First-principles data

Tl2Cu2SnBr6 [C2/m] was studied in r2SCAN+rVV10, where its density of states effective mass for electrons equals 0.52 m₀, its N_C (300 K) equals 9.3e+18 cm⁻³, its E_CB2 − E_CB1 equals 0.72 eV, its hole effective mass equals 2.0 m₀, its density of states effective mass of holes equals 3.0 m₀ and its valence band effective density of states N_v at 300 K equals 1.3e+20 cm⁻³.
Within r²SCAN, SrGeOS2 [#19] is found to have a density of states effective mass for electrons of 0.45 m₀, a N_C (300 K) of 7.6e+18 cm⁻³, an E_CB2 − E_CB1 of 0.42 eV, a hole effective mass of 2.9 m₀, a density of states effective mass of holes of 2.6 m₀ and a valence band effective density of states N_v at 300 K of 1.1e+20 cm⁻³.
Within r²SCAN, LiZn2ReN4 [#31] is found to have a density of states effective mass for electrons of 2.7 m₀, a N_C (300 K) of 1.1e+20 cm⁻³, an E_CB2 − E_CB1 of 0.00 eV, a hole effective mass of 1.5 m₀, a density of states effective mass of holes of 1.6 m₀ and a valence band effective density of states N_v at 300 K of 4.9e+19 cm⁻³.
Within r2SCAN+rVV10, NaInI2 [R3m] is found to have a density of states effective mass for electrons of 3.2 m₀, a N_C (300 K) of 1.4e+20 cm⁻³, an E_CB2 − E_CB1 of 1.34 eV, a hole effective mass of 0.80 m₀, a density of states effective mass of holes of 1.3 m₀ and a valence band effective density of states N_v at 300 K of 3.6e+19 cm⁻³.
Within r2SCAN+rVV10, Sr2ScInTe5 [#36] is found to have a density of states effective mass for electrons of 0.51 m₀, a N_C (300 K) of 9.1e+18 cm⁻³, an E_CB2 − E_CB1 of 0.10 eV, a hole effective mass of 0.83 m₀, a density of states effective mass of holes of 0.88 m₀ and a valence band effective density of states N_v at 300 K of 2.1e+19 cm⁻³.
Within r²SCAN, BaScF5 [#15] is found to have a density of states effective mass for electrons of 14 m₀, a N_C (300 K) of 1.4e+21 cm⁻³, an E_CB2 − E_CB1 of 0.00 eV, a hole effective mass of 17 m₀, a density of states effective mass of holes of 22 m₀ and a valence band effective density of states N_v at 300 K of 2.5e+21 cm⁻³.
Within r2SCAN+rVV10, C17H18N2O2 [#2] is found to have a density of states effective mass for electrons of 2.4 m₀, a N_C (300 K) of 9.1e+19 cm⁻³, an E_CB2 − E_CB1 of 0.10 eV, a hole effective mass of 14 m₀, a density of states effective mass of holes of 9.5 m₀ and a valence band effective density of states N_v at 300 K of 7.4e+20 cm⁻³.
C12H8P8 [#2] was studied in r2SCAN+rVV10, where its density of states effective mass for electrons equals 1.9 m₀, its N_C (300 K) equals 6.8e+19 cm⁻³, its E_CB2 − E_CB1 equals 0.29 eV, its hole effective mass equals 3.2 m₀, its density of states effective mass of holes equals 5.7 m₀ and its valence band effective density of states N_v at 300 K equals 3.4e+20 cm⁻³.
In2PaBr6 [#14] was studied in r2SCAN+rVV10, where its density of states effective mass for electrons equals 8.7 m₀, its N_C (300 K) equals 6.4e+20 cm⁻³, its CB1–CB2 separation within the CBM spin channel equals 0.00 eV, its energy separation to the opposite-spin conduction band minimum equals 0.43 eV, its density of states effective mass of holes equals 11 m₀ and its valence band effective density of states N_v at 300 K equals 8.8e+20 cm⁻³.
Within r²SCAN, AgCuS [Cmcm] is found to have a density of states effective mass for electrons of 1.0 m₀, a N_C (300 K) of 2.6e+19 cm⁻³, an E_CB2 − E_CB1 of 0.92 eV, a hole effective mass of 0.52 m₀, a density of states effective mass of holes of 0.74 m₀ and a valence band effective density of states N_v at 300 K of 1.6e+19 cm⁻³.
SrTeO4 [C2/c] was studied in r²SCAN, where its density of states effective mass for electrons equals 0.47 m₀, its N_C (300 K) equals 8.2e+18 cm⁻³, its E_CB2 − E_CB1 equals 1.37 eV, its hole effective mass equals 3.3 m₀, its density of states effective mass of holes equals 8.8 m₀ and its valence band effective density of states N_v at 300 K equals 6.5e+20 cm⁻³.
Within r2SCAN+rVV10, Cs4U3NpS12 [#229] is found to have a density of states effective mass for electrons of 15 m₀, a N_C (300 K) of 1.4e+21 cm⁻³, a CB1–CB2 separation within the CBM spin channel of 0.00 eV, an energy separation to the opposite-spin conduction band minimum of 0.03 eV, a hole effective mass of 0.95 m₀ and a density of states effective mass of holes of 3.0 m₀.
Bi2TeSeCl2 [#156] was studied in r2SCAN+rVV10, where its density of states effective mass for electrons equals 0.63 m₀, its N_C (300 K) equals 1.2e+19 cm⁻³, its E_CB2 − E_CB1 equals 0.79 eV, its hole effective mass equals 1.2 m₀, its density of states effective mass of holes equals 2.3 m₀ and its valence band effective density of states N_v at 300 K equals 8.8e+19 cm⁻³.
Within r2SCAN+U, Cd2Mn3O8 [#12] is found to have a density of states effective mass for electrons of 3.2 m₀, a N_C (300 K) of 1.4e+20 cm⁻³, a CB1–CB2 separation within the CBM spin channel of 0.04 eV, an energy separation to the opposite-spin conduction band minimum of 0.59 eV, a hole effective mass of 3.4 m₀ and a density of states effective mass of holes of 3.3 m₀.
C13H12N2O [#2] was studied in r2SCAN+rVV10, where its density of states effective mass for electrons equals 5.4 m₀, its N_C (300 K) equals 3.2e+20 cm⁻³, its E_CB2 − E_CB1 equals 0.06 eV, its hole effective mass equals 20 m₀, its density of states effective mass of holes equals 11 m₀ and its valence band effective density of states N_v at 300 K equals 9.7e+20 cm⁻³.
Ba2AuInO4 [#123] was studied in r²SCAN, where its density of states effective mass for electrons equals 0.58 m₀, its N_C (300 K) equals 1.1e+19 cm⁻³, its E_CB2 − E_CB1 equals 2.01 eV, its hole effective mass equals 0.96 m₀, its density of states effective mass of holes equals 2.1 m₀ and its valence band effective density of states N_v at 300 K equals 7.4e+19 cm⁻³.